Calculated properties

With MS-B86bl, we obtain for the rhombohedral Sc4Co2Au(0001) surface [R-3m] (slab thickness = 14.2 Å) a work function of 2.57 eV. With r2SCAN, we obtain for the orthorhombic TaRh2(100) surface [Cmmm] (slab thickness = 5.8 Å) a density of states within about 0.2 eV of the Fermi level of 0.593 states/eV per atom. Calculations on a neutral Ag vacancy (site 1 of 3) in MgPd6Ag5 [C2/m] (36-atom cell) with PBEsol yield a density of states within about 0.4 eV of the Fermi level of 0.532 states/eV per atom. With r2SCAN, we obtain for a (001) film of NdTe (about 10 Å thick, with La for the outermost Nd) a work function of 2.62 eV. In experiments on MnAl (τ, P4/mmm), the ordered moment is 1.94 μB (for Mn). With r2SCAN, we obtain for τ-MnAl [P4/mmm] a density of states within about 0.4 eV of the Fermi level of 0.523 states/eV per atom, a spin polarisation near the Fermi level of -40.03 % and a largest spin moment on one atom of 2.789 μB. Calculations on the (11-20) surface of BaPd2Ge [R-3m] (6.5 Å film) with r2SCAN yield a mean distance to the nearest neighbour of 2.685 Å, a distance between the film's outermost nuclei of 4.814 Å and a shortest distance between two atoms of 2.496 Å. Calculations on Ge substituting for Al in Mg6GaAl [P4/mmm] (1 in 4) with r2SCAN yield a lattice constant a of 4.305 Å, a lattice constant c of 8.755 Å, a mean distance from the doped site to its 12 nearest neighbours of 3.061 Å and a change in volume per atom of -0.614 %. With PBEsol, we obtain for monoclinic V3Rh7 [C2/m] a density of states within about 0.2 eV of the Fermi level of 0.834 states/eV per atom, a shear modulus (Hill average) of 144.3 GPa, a Young's modulus (Hill average) of 369.0 GPa, a Poisson's ratio (Hill average) of 0.278, a longitudinal speed of sound in a polycrystal of 6.558 km/s and a transverse speed of sound in a polycrystal of 3.635 km/s. With rMS-RPBEl, we obtain for a lutetium substitutional on calcium in cubic CaSiO3 perovskite [Pm-3m] (1 out of 8) (remark: doubtful) a net spin moment of the cell of 0.326 μB and a largest spin moment on one atom of 0.022 μB. With HSE06, we obtain for the cubic ScHfIrCo(110) surface [F-43m] (slab thickness = 6.7 Å) a calculated band gap of 0.00 eV. Calculations on a copper substitutional on palladium in orthorhombic CsPdCl3 [Ibam] (1 out of 8) with HSE06 (remark: doubtful) yield a calculated widest gap near the Fermi level of 2.831 eV. Calculations on the monoclinic Ti2V3C4(001) surface [C2/m] (slab thickness = 19.0 Å) with r2SCAN yield a surface energy of 2.40 J/m2. With r2SCAN+rVV10, we obtain for the neutral nickel vacancy in monoclinic Ag2Cu3NiSn2 [Pm] (supercell of 32 atoms) a density of states within about 0.4 eV of the Fermi level of 0.348 states/eV per atom. Calculations on the monoclinic Hf5C4N(100) surface [C2/m] (slab thickness = 18.7 Å) with PBEsol yield a work function of 4.07 eV. With rigid-ion Morse (force field), we obtain for Ba2Sn3O8 [C2/m] a lowest optical phonon at the zone centre (negative if imaginary) of 81.81 cm⁻¹. Calculations on tetragonal FeCo2Pt [P4/mmm] with HSE06 (remark: doubtful: it includes the strain energy of another functional's geometry) yield a formation energy of -0.33 eV/atom. Calculations on the orthorhombic Mo3CrC4(100) surface [Imm2] (slab thickness = 4.3 Å) with r2SCAN yield a surface energy of 3.45 J/m2. With HSE06, we obtain for the neutral tellurium vacancy (site 3 of 3) in trigonal ZrMoSeTe3 [P3m1] (supercell of 24 atoms) (remark: doubtful: the average over energy may be far from the value at the Fermi level itself, and can even change the other way) a density of states within about 0.4 eV of the Fermi level of 0.149 states/eV per atom. With r2SCAN, we obtain for tetragonal ordered Cd0.25Zn0.5Hg0.25Te [I-4] a bulk modulus of 45 GPa. With HSE06, we obtain for the tetragonal ordered Mg0.75Zn0.25O(100) surface [P4/nmm] (slab thickness = 6.0 Å) a mean distance to the nearest neighbour of 1.994 Å, a distance between the film's outermost nuclei of 4.588 Å and a shortest distance between two atoms of 1.962 Å. With r2SCAN+rVV10, we obtain for orthorhombic FeCoNi6 [Cmcm] a density of states within about 0.4 eV of the Fermi level of 0.856 states/eV per atom, a spin polarisation near the Fermi level of -68.93 % and a largest spin moment on one atom of 3.190 μB. Calculations on tetragonal Pt3Al [P4/mbm] with HSE06 yield a density of states within about 0.4 eV of the Fermi level of 0.418 states/eV per atom. With r2SCAN, we obtain for the neutral copper vacancy (site 4 of 4) in trigonal ScCu8Sn3 [P3m1] (supercell of 36 atoms) a density of states within about 0.4 eV of the Fermi level of 0.351 states/eV per atom. Calculations on monoclinic Cs2Al2P2S [C2/m] with PET-OMAD-S (machine-learned potential) yield a volume of 27.1 Å³/atom. With optB88-vdW, we obtain for a strontium substitutional on scandium in tetragonal Ba2Sc2O5 [P4/mmm] (1 out of 8) a net spin moment of the cell of 0.994 μB and a largest spin moment on one atom of 0.171 μB. With r2SCAN, we obtain for Ge substituting for Mg in MgO [Fm-3m] (1 in 27) a lattice constant a of 4.231 Å, a mean distance from the doped site to its 6 nearest neighbours of 2.234 Å and a change in volume per atom of 1.905 %. With PBEsol, we obtain for a neutral Mg vacancy (next to 9 Mg and 3 Y) in Mg5Y [R32] (24-atom cell) a density of states within about 0.4 eV of the Fermi level of 0.721 states/eV per atom. With HISS, we obtain for cubic YAg2In [Fm-3m] a density of states within about 0.2 eV of the Fermi level of 0.265 states/eV per atom and a mean Fermi velocity of 8.712 10⁵ m/s. With r2SCAN+rVV10, we obtain for monoclinic ordered W0.2Mo0.8S1.6Se0.4 [Cm] a lattice constant a of 5.543 Å, a lattice constant b of 3.200 Å and a lattice constant c of 31.42 Å. Calculations on hexagonal Pd2Si with HSE12s yield a density of states within about 0.4 eV of the Fermi level of 0.168 states/eV per atom. With PBEsol, we obtain for the tetragonal FrNaH2(100) surface [P4/nmm] (slab thickness = 4.5 Å) a calculated smallest direct gap of 2.953 eV. With HISS+SOC, we obtain for the trigonal TaNb2VC2(11-20) surface [P3m1] (slab thickness = 9.2 Å) (remark: doubtful: it includes the strain energy of another functional's geometry) a surface energy of 3.57 J/m2.